Simulation summary

Crystal  Space group  Functional  Result
NiErBC  P4/nmm  r²SCAN  mean atoms-in-molecules (AIM) charge on Er 1.82 e; mean atoms-in-molecules (AIM) charge on Ni -0.14 e; mean atoms-in-molecules (AIM) charge on B 0.52 e; mean atoms-in-molecules (AIM) charge on C -2.20 e
Ti6Fe5Rh  Cmmm  r²SCAN  mean atomic volume 13.4 Å³/atom